Zn-doped GaAs (F-43m, 8.1×10²⁰ cm⁻³, 3.7% of Ga sites substituted), periodically doped with neutral impurities, r2SCAN cell parameters from before doping, excluding SOC by LAK on r2SCAN geometries (remark: the same calculation in HSE06 missed its lab check) => calculated Eg(charged) − Eg(neutral) for the undoped host with as many holes in jellium 0.000 eV, optical band gap widening (undoped host, same hole concentration, jellium background) 0.453 eV, Drude effective mass of the pure host with as many valence-band holes on a homogeneous negative background 0.433 m0, unscreened Drude plasma frequency of the pure host with equivalent jellium-compensated hole doping 1.61 eV
As-doped SnO₂ (P42/mnm, 6.25% of Sn sites substituted, 1.7×10²¹ cm⁻³), periodically doped with neutral impurities, r2SCAN cell parameters from before doping, excluding SOC by DFT-r2SCAN (remark: the same calculation in HSE06 missed its lab check) => calculated Eg(charged) − Eg(neutral) for the undoped host with as many extra electrons in jellium -0.012 eV, absorption-edge upshift ΔE (undoped host + jellium, same electron concentration n) 1.813 eV, optical mass m_opt with the donors replaced by host atoms and jellium at the same free-electron count 0.453 m0, unscreened ωp of the jellium-compensated pristine host at equal electron concentration 2.29 eV
P-doped SiGe (F-43m, 3.7×10²⁰ cm⁻³, 1.56% of Ge sites substituted), ordered alloy, periodically repeated neutral dopants, lattice constants fixed at the undoped r2SCAN values, no SOC by HSE06 on r2SCAN geometries (remark: this method missed its lab check) => calculated Eg(charged) − Eg(neutral) for the undoped host with as many extra electrons in jellium -0.015 eV, optical mass m_opt with the donors replaced by host atoms and jellium at the same free-electron count 0.324 m0, unscreened ωp of the jellium-compensated pristine host at equal electron concentration 1.25 eV
Be-doped InAs (F-43m, 6.6×10²⁰ cm⁻³, 3.7% of In sites substituted), neutral dopants in a periodic supercell, lattice constants fixed at the undoped r2SCAN+rVV10 values, without SOC by LAK on r2SCAN geometries (remark: the same calculation in HSE06 missed its lab check) => calculated Eg(charged) − Eg(neutral) for the undoped host with as many holes in jellium 0.005 eV, optical band gap widening (undoped host, same hole concentration, jellium background) 0.387 eV, Drude effective mass of the pure host with as many valence-band holes on a homogeneous negative background 0.497 m0, unscreened Drude plasma frequency of the pure host with equivalent jellium-compensated hole doping 1.35 eV
InGaZnO4 (R3m) with F on 2.78% of the O sites (1.4×10²¹ cm⁻³), crystal with Ga and Zn in separate layers, periodic array of neutral dopants, site beside 1 Ga and 3 Zn, at the undoped r2SCAN lattice, site symmetry m, no spin-orbit coupling by HSE06 on r2SCAN geometries (remark: this method missed its lab check; another form is close in energy, and other methods may prefer it) => calculated Eg(charged) − Eg(neutral) for the undoped host with as many extra electrons in jellium -0.130 eV, absorption-edge upshift ΔE (undoped host + jellium, same electron concentration n) 1.257 eV, optical mass m_opt with the donors replaced by host atoms and jellium at the same free-electron count 0.443 m0, unscreened ωp of the jellium-compensated pristine host at equal electron concentration 2.06 eV
4.5×10²⁰ cm⁻³ Bi-doped SiC (polytype 3C, F-43m, C-site dopant fraction 0.926%), periodically doped with neutral impurities, r2SCAN cell parameters from before doping, excluding SOC by DFT-r2SCAN (remark: the same calculation in HSE06 missed its lab check) => calculated Eg(charged) − Eg(neutral) for the undoped host with as many extra electrons in jellium -0.004 eV, optical mass m_opt with the donors replaced by host atoms and jellium at the same free-electron count 0.326 m0, unscreened ωp of the jellium-compensated pristine host at equal electron concentration 1.38 eV
N-substituted 4H-SiC (P63mc, dopant concentration 3.8×10²⁰ cm⁻³, 0.781% of C positions), neutral dopant in a periodic supercell, hexagonal site with 4 Si neighbors, undoped r2SCAN lattice parameters, 3m site symmetry, without SOC by DFT-r2SCAN (remark: the same calculation in HSE06 missed its lab check; another form is close in energy, and other methods may prefer it) => calculated Eg(charged) − Eg(neutral) for the undoped host with as many extra electrons in jellium -0.003 eV, optical mass m_opt with the donors replaced by host atoms and jellium at the same free-electron count 0.407 m0, unscreened ωp of the jellium-compensated pristine host at equal electron concentration 1.13 eV
S-doped GaAs (F-43m, 8.1×10²⁰ cm⁻³, 3.7% of As sites substituted), periodically doped with neutral impurities, r2SCAN cell parameters from before doping, excluding SOC by HSE06 on r2SCAN geometries (remark: this method missed its lab check) => calculated Eg(charged) − Eg(neutral) for the undoped host with as many extra electrons in jellium -0.040 eV
4H-SiC (P63mc) with As on 1.56% of the Si sites (7.6×10²⁰ cm⁻³), periodic array of neutral dopants, site beside 4 C (quasi-cubic), at the undoped r2SCAN lattice, site symmetry 3m, no spin-orbit coupling by TASK on r2SCAN geometries (remark: the same calculation in HSE06 missed its lab check; another form is close in energy, and other methods may prefer it) => calculated Eg(charged) − Eg(neutral) for the undoped host with as many extra electrons in jellium -0.020 eV, optical mass m_opt with the donors replaced by host atoms and jellium at the same free-electron count 0.407 m0, unscreened ωp of the jellium-compensated pristine host at equal electron concentration 1.60 eV
InP (space group F-43m) doped with Se to 1.2×10²¹ cm⁻³ (6.25% substitution of P), neutral dopants in a periodic supercell, lattice constants fixed at the undoped r2SCAN+rVV10 values, without SOC by TASK on r2SCAN geometries (remark: the same calculation in HSE06 missed its lab check) => calculated Eg(charged) − Eg(neutral) for the undoped host with as many extra electrons in jellium -0.042 eV
3C-SiC:Bi (F-43m, [Bi] = 1.5×10²¹ cm⁻³, 3.12% of C sites), periodically doped with neutral impurities, r2SCAN cell parameters from before doping, excluding SOC by LAK on r2SCAN geometries (remark: the same calculation in HSE06 missed its lab check) => calculated Eg(charged) − Eg(neutral) for the undoped host with as many extra electrons in jellium -0.051 eV, optical mass m_opt with the donors replaced by host atoms and jellium at the same free-electron count 0.377 m0, unscreened ωp of the jellium-compensated pristine host at equal electron concentration 2.35 eV
InP (space group F-43m) doped with Be to 1.2×10²¹ cm⁻³ (6.25% substitution of In), neutral dopants in a periodic supercell, lattice constants fixed at the undoped r2SCAN+rVV10 values, without SOC by TASK on r2SCAN geometries (remark: the same calculation in HSE06 missed its lab check) => calculated Eg(charged) − Eg(neutral) for the undoped host with as many holes in jellium 0.029 eV, optical band gap widening (undoped host, same hole concentration, jellium background) 0.529 eV, Drude effective mass of the pure host with as many valence-band holes on a homogeneous negative background 0.526 m0, unscreened Drude plasma frequency of the pure host with equivalent jellium-compensated hole doping 1.79 eV
Sb-substituted 4H-SiC (P63mc, 2.78% of C atoms replaced, dopant density 1.3×10²¹ cm⁻³), neutral dopant in a periodic supercell, hexagonal site with 4 Si neighbors, undoped r2SCAN lattice parameters, 3m site symmetry, without SOC by LAK on r2SCAN geometries (remark: the same calculation in HSE06 missed its lab check; another form is close in energy, and other methods may prefer it) => calculated Eg(charged) − Eg(neutral) for the undoped host with as many extra electrons in jellium -0.034 eV, optical mass m_opt with the donors replaced by host atoms and jellium at the same free-electron count 0.454 m0, unscreened ωp of the jellium-compensated pristine host at equal electron concentration 2.02 eV
hydrogen-doped R3m InGaZnO₄ with a dopant concentration of 3.1×10²¹ cm⁻³ (6.25% of the oxygen sites), crystal with Ga and Zn in separate layers, periodic array of neutral dopants, site beside 1 Ga and 3 Zn, at the undoped r2SCAN lattice, no spin-orbit coupling by DFT-r2SCAN (remark: the same calculation in HSE06 missed its lab check) => calculated Eg(charged) − Eg(neutral) for the undoped host with as many extra electrons in jellium -0.003 eV, absorption-edge upshift ΔE (undoped host + jellium, same electron concentration n) 1.999 eV, optical mass m_opt with the donors replaced by host atoms and jellium at the same free-electron count 0.656 m0, unscreened ωp of the jellium-compensated pristine host at equal electron concentration 2.54 eV
diamond-cubic Si (Fd-3m) with 3.12% of its atoms replaced by Sb (1.5×10²¹ cm⁻³), periodically doped with neutral impurities, r2SCAN cell parameters from before doping, excluding SOC by TASK on r2SCAN geometries (remark: the same calculation in HSE06 missed its lab check) => calculated Eg(charged) − Eg(neutral) for the undoped host with as many extra electrons in jellium -0.034 eV, optical mass m_opt with the donors replaced by host atoms and jellium at the same free-electron count 0.357 m0, unscreened ωp of the jellium-compensated pristine host at equal electron concentration 2.45 eV
P-doped SiGe (F-43m, 7.3×10²⁰ cm⁻³, 3.12% of Ge sites substituted), ordered alloy, periodically repeated neutral dopants, lattice constants fixed at the undoped r2SCAN values, no SOC by DFT-r2SCAN (remark: the same calculation in HSE06 missed its lab check) => calculated Eg(charged) − Eg(neutral) for the undoped host with as many extra electrons in jellium -0.008 eV, optical mass m_opt with the donors replaced by host atoms and jellium at the same free-electron count 0.369 m0, unscreened ωp of the jellium-compensated pristine host at equal electron concentration 1.65 eV
Si-doped β-Ga₂O₃ (C2/m, 4.17% of Ga sites substituted, 1.6×10²¹ cm⁻³), neutral dopant in a periodic supercell, site coordinated by 4 O, undoped r2SCAN lattice parameters, Cs site symmetry, without SOC by TASK on r2SCAN geometries (remark: the same calculation in HSE06 missed its lab check) => calculated Eg(charged) − Eg(neutral) for the undoped host with as many extra electrons in jellium -0.056 eV, absorption-edge upshift ΔE (undoped host + jellium, same electron concentration n) 1.247 eV, optical mass m_opt with the donors replaced by host atoms and jellium at the same free-electron count 0.490 m0, unscreened ωp of the jellium-compensated pristine host at equal electron concentration 2.11 eV
InGaZnO4 (R3m) with Ge on 6.25% of the Ga sites (7.7×10²⁰ cm⁻³), crystal with Ga and Zn in separate layers, periodic array of neutral dopants, at the undoped r2SCAN lattice, no spin-orbit coupling by LAK on r2SCAN geometries (remark: the same calculation in HSE06 missed its lab check) => calculated Eg(charged) − Eg(neutral) for the undoped host with as many extra electrons in jellium 0.010 eV, absorption-edge upshift ΔE (undoped host + jellium, same electron concentration n) 0.990 eV, optical mass m_opt with the donors replaced by host atoms and jellium at the same free-electron count 0.393 m0, unscreened ωp of the jellium-compensated pristine host at equal electron concentration 1.64 eV
F-doped β-Ga₂O₃ (C2/m, 2.78% of O sites substituted, 1.6×10²¹ cm⁻³), neutral dopant in a periodic supercell, site coordinated by 3 Ga (1 tetrahedral), undoped r2SCAN lattice parameters, Cs site symmetry, without SOC by LAK on r2SCAN geometries (remark: the same calculation in HSE06 missed its lab check; another form is close in energy, and other methods may prefer it) => calculated Eg(charged) − Eg(neutral) for the undoped host with as many extra electrons in jellium -0.009 eV, absorption-edge upshift ΔE (undoped host + jellium, same electron concentration n) 1.345 eV, optical mass m_opt with the donors replaced by host atoms and jellium at the same free-electron count 0.482 m0, unscreened ωp of the jellium-compensated pristine host at equal electron concentration 2.13 eV
P63mc phase of ZnO incorporating 1.2×10²¹ B atoms per cm³ in place of 2.78% of its Zn atoms, periodically doped with neutral impurities, r2SCAN cell parameters from before doping, excluding SOC by DFT-r2SCAN (remark: the same calculation in HSE06 missed its lab check) => calculated Eg(charged) − Eg(neutral) for the undoped host with as many extra electrons in jellium -0.025 eV, absorption-edge upshift ΔE (undoped host + jellium, same electron concentration n) 1.335 eV, optical mass m_opt with the donors replaced by host atoms and jellium at the same free-electron count 0.469 m0, unscreened ωp of the jellium-compensated pristine host at equal electron concentration 1.86 eV
P63mc phase of ZnO incorporating 1.2×10²¹ Si atoms per cm³ in place of 2.78% of its Zn atoms, periodically doped with neutral impurities, r2SCAN cell parameters from before doping, excluding SOC by TASK on r2SCAN geometries (remark: the same calculation in HSE06 missed its lab check) => calculated Eg(charged) − Eg(neutral) for the undoped host with as many extra electrons in jellium -0.130 eV, absorption-edge upshift ΔE (undoped host + jellium, same electron concentration n) 1.732 eV, optical mass m_opt with the donors replaced by host atoms and jellium at the same free-electron count 0.540 m0, unscreened ωp of the jellium-compensated pristine host at equal electron concentration 2.45 eV
ZnO (space group P6_3mc) doped with 5.9×10²⁰ cm⁻³ of Hf replacing 1.39% of the Zn atoms, periodically doped with neutral impurities, r2SCAN cell parameters from before doping, excluding SOC by TASK on r2SCAN geometries (remark: the same calculation in HSE06 missed its lab check) => calculated Eg(charged) − Eg(neutral) for the undoped host with as many extra electrons in jellium -0.061 eV, absorption-edge upshift ΔE (undoped host + jellium, same electron concentration n) 1.230 eV, optical mass m_opt with the donors replaced by host atoms and jellium at the same free-electron count 0.458 m0, unscreened ωp of the jellium-compensated pristine host at equal electron concentration 1.88 eV
R3m-structured InGaZnO₄ with 7.7×10²⁰ Ti atoms per cubic centimeter in place of 6.25% of its Zn atoms, gallium and zinc occupying different crystal layers, neutral dopant superlattice, r2SCAN cell parameters of the undoped host, SOC excluded by DFT-r2SCAN (remark: the same calculation in HSE06 missed its lab check) => calculated Eg(charged) − Eg(neutral) for the undoped host with as many extra electrons in jellium 0.000 eV, absorption-edge upshift ΔE (undoped host + jellium, same electron concentration n) 1.447 eV, optical mass m_opt with the donors replaced by host atoms and jellium at the same free-electron count 0.497 m0, unscreened ωp of the jellium-compensated pristine host at equal electron concentration 2.06 eV
2H-MoSe₂ (P63/mmc) with a substitutional Re_Mo density of 5.0×10²⁰ cm⁻³ (3.12% of the Mo sublattice), bulk layered material, ordered neutral dopants, lattice constants fixed at pristine r2SCAN+rVV10 values, SOC neglected by r2SCAN on r2SCAN+rVV10 geometries (remark: the same calculation in HSE06 missed its lab check) => calculated Eg(charged) − Eg(neutral) for the undoped host with as many extra electrons in jellium -0.002 eV